Calculated properties

DFT (r2SCAN) predicts that the (010) surface of monoclinic Li5NbO5 [No. 12] (top layer Li5NbO5, then Li5NbO5) has an energy of occupied surface states above the valence band maximum of 0.15 eV and a mean in-plane tensile surface stress of 1.7 N/m. DFT (r2SCAN) predicts that the (101) surface of tetragonal NdRh2Si2 [No. 139] (top layer Si, then Rh) has a WF of 4.8 eV. r2SCAN with HSE06 band edges gives Zn-site Eu in triclinic FO3TaZn [No. 2] a zero-phonon transition energy for hole capture by the q = 0 defect of 3.72 eV, a relaxation energy for hole capture in charge state 0 of 0.79 eV, a mean phonon energy Eph for capture of a hole by the 0 charge state of 67 meV, a lower-bound Huang-Rhys factor for capture of a hole by the defect with charge 0 of 11.9, a classical barrier for nonradiative hole capture in charge state 0 of 2.69 eV and a PL band maximum ħω_max for radiative capture of a VBM hole in charge state 0 of 2.92 eV. DFT (r2SCAN) gives the (001) surface of tetragonal B2Co5Ta3 [No. 127] (top layer 5 Co, then Ta3B2) a WF of 4.5 eV. DFT (r2SCAN) gives the (010) surface of monoclinic F8GeSr2 [No. 12] (top layer 2 F, then Sr2GeF4, from the bulk band edges) an ionization potential (IP) of 8.4 eV. DFT (r2SCAN) gives a random alloy of Cu2ZnGeS3Se [No. 121] a mean Cu–S NN distance of 2.28 angstrom, a mean Cu–Se NN distance of 2.40 angstrom, a mean Zn–S NN distance of 2.36 angstrom, a mean Zn–Se NN distance of 2.45 angstrom, a mean Ge–S NN distance of 2.27 angstrom and a mean Ge–Se NN distance of 2.38 angstrom. DFT (r2SCAN) gives the (01-12) surface of trigonal O2Sn3Sr9 [No. 164] (top layer half a layer of Sr, then Sr3Sn3O2) a surface energy per unit area of 0.6 J m⁻². DFT (r2SCAN) predicts that the (101) surface of tetragonal PPt5Zn [No. 123] (top layer half a layer of Pt, then Pt and Pt) has a surface energy per unit area of 1.8 J m⁻². r2SCAN+U+rVV10 predicts that trigonal Br6Mg2V [No. 162] has a nearest-neighbour bond length d(V–Br) of 2.65 angstrom and a nearest-neighbour bond length d(Mg–Br) of 2.67 angstrom. r2SCAN+rVV10 gives the (10-11) surface of rhombohedral LuRbS2 [No. 166] (top layer half a layer of Rb, then S, from the bulk band edges) an ionization potential (IP) of 4.3 eV. r2SCAN+rVV10 gives the (100) surface of BaSrAs6 [Cm] (ending in 2 As over 2 As and Ba) a WF of 4.1 eV. DFT (r2SCAN) predicts that a dilute Au solute in tetragonal B2Mn5Si [No. 140] (remark: it replaces Si; with a chemical potential of -1.13 eV for the replaced atom) has an E_sol relative to the pure solute element of 1.84 eV. DFT (r2SCAN) predicts that the (10-10) surface of 6H-ZnS [P63mc] (ending in ZnS over ZnS, from the bulk band edges) has an electron affinity χ of 3.9 eV. Measurements on ZnS (zincblende, F-43m) find an electron affinity of 3.9 eV. r2SCAN+rVV10 predicts that monoclinic CH2HgN5 [No. 14] has a computed electronic band gap of 3.6 eV. r2SCAN+rVV10 with HSE06 band edges gives Se-site O in rhombohedral Se2Te [No. 166] (optimal growth conditions for forming the defect) a formation energy ΔEf with the Fermi level at the center of the bandgap of 0.73 eV. r2SCAN with HSE06 band edges gives S-site N in cubic AgIn5S8 (atomic position 16e: 0.38, 0.38, 0.38) a number of unpaired spins in charge state +3 of 2, a number of unpaired spins in charge state +2 of 1, a number of unpaired spins in charge state +1 of 0.00 and a number of unpaired spins in charge state -1 of 0.00. DFT (r2SCAN) gives a neutral Pd monovacancy in tetragonal Cu2NbPd9 [No. 123] (Wyckoff position 2e at (0, 0.5, 0.5), Pd-rich limit) a formation energy of 1.3 eV. r2SCAN+rVV10 gives the (11-1) surface of monoclinic Cu2Ga2STe3 [No. 5] (top layer CuGaTeS, then GaTe, from the bulk band edges) an ionization potential (IP) of 4.9 eV. r2SCAN with HSE06 band edges gives interstitial S in HgBeS2 [I-42d] a PL band width W(300 K) for electron capture by the +1 state of 0.38 eV. hybrid DFT (HSE06) gives the Sc–W complex (Sc_Hf–W_Hf) in monoclinic HZO (HfZrO4) [No. 7] (alloy in an ordered configuration) a trap level Et − Ev (2+/+) of 0.45 eV, a trap depth Ec − Et (2+/+) of 5.13 eV, a trap level Et − Ev (+/0) of 3.25 eV, a trap depth Ec − Et (+/0) of 2.33 eV, a trap level Et − Ev (0/-) of 3.64 eV and a trap depth Ec − Et (0/-) of 1.94 eV. DFT (r2SCAN) predicts that the (110) surface of TbPt4In [F-43m] (ending in half a plane of Pt over TbPt2In) has a WF of 4.3 eV. r2SCAN with HSE06 band edges gives antisite La on the Ta sublattice in monoclinic Ba2LaO6Ta [No. 12] (remark: further charges may be stable) a PL band width W(300 K) for electron capture by the -1 state of 0.43 eV. DFT (r2SCAN) predicts that the (100) surface of cubic Mg4N12P6Se [No. 217] (top layer half a layer of P, then 2 Mg, from the bulk band edges) has an electron affinity χ of 0.8 eV. DFT (r2SCAN) predicts that the (001) surface of tetragonal Bi2ClGdO4 [No. 123] (top layer half a layer of Cl, then Bi, from the bulk band edges) has an electron affinity χ of 5.2 eV. DFT (r2SCAN) gives the (100) surface of monoclinic lithium yttrium tungstate (LiYW2O8) [No. 13] (top layer half a layer of Li, then O) a mean in-plane tensile surface stress of 1.2 N/m. DFT (r2SCAN) gives the (11-1) surface of monoclinic BiLuO3 [No. 15] (top layer O, then BiO2 and, on the other side, top layer O, then BiO) a mean E_surf of 1.04 J m⁻², an energy of occupied surface states above the valence band maximum of 0.65 eV and an average tensile surface stress (τ11 + τ22)/2 of -0.4 N/m. r2SCAN+rVV10 with HSE06 band edges gives P-site As in monoclinic CdPSb [No. 5] (optimal growth conditions for forming the defect) a formation energy ΔEf with the Fermi level at the center of the bandgap of -0.07 eV. r2SCAN with HSE06 band edges gives Co on Cu's site in Tb3CuSiSe7 [P63] (in the growth that favours it most) a ΔEf(q = +1) with the Fermi energy at the VBM of -0.35 eV, a ΔEf(q = 0) with the Fermi energy at the VBM of 0.57 eV, a ΔEf(q = -1) with the Fermi energy at the VBM of 2.92 eV and a ΔEf(q = -2) with the Fermi energy at the VBM of 5.63 eV. DFT (r2SCAN) predicts that a random alloy of Zr0.1Hf0.9O2 [P21/c] has a mixing enthalpy ΔH_mix of 0.2 meV/atom, a symmetric Margules parameter W of 0.006 eV per shared site, a crystallographic density Dx of 9.66 g/cm3 and a unit-cell volume increase over the Vegard value of 0.0 %. r2SCAN+rVV10 with HSE06 band edges gives Sb-site Sn in rhombohedral GST124 (GeSb2Te4) [No. 160] (site 3a: 0 0 0.57) a trap level Et − Ev (0/-) of 0.00 eV and a trap depth Ec − Et (0/-) of 0.40 eV. r2SCAN+rVV10 gives the (0001) surface of rhombohedral Bi6GeTe10 [No. 166] (top layer Te, then Bi, Te, Bi, Te, Te, Bi, Te and Ge, from the bulk band edges) an electron affinity χ of 4.4 eV. r2SCAN with HSE06 band edges predicts that an O monovacancy in rutile hafnium oxide (remark: further charges may be stable) has a photoluminescence linewidth at room temperature for recombination of a valence-band hole with the defect in charge state +1 of 0.64 eV.